{"compound": "SrMgCu2", "space_group": "P4/mmm", "method": "GGA-PBEsol", "formation enthalpy [eV/atom]": 0.05}
{"compound": "Cu₆TiIn", "space_group": "P2₁/m", "system": "superlattice with 2/2 periodicity", "method": "GGA-PBEsol", "density of electronic states g(E) within roughly 0.4 eV on either side of the Fermi level [states/eV per atom]": 0.402}